Formula & Symmetry & Method & Computed band gap [eV] \\
\hline
Pb$_3$SI$_3$Br & P2$_1$/m, No. 11 & HSE06 & 2.59 \\
Ag$_4$SrSi$_2$ & Cmmm, No. 65 & r²SCAN & 0.00 \\
U$_3$CrRb$_2$O$_{12}$ & R$\bar{3}$m, No. 166 & HSE06 & 2.08 \\
Ba$_3$Se$_2$S & Immm, No. 71 & r²SCAN+rVV10 & 2.33 \\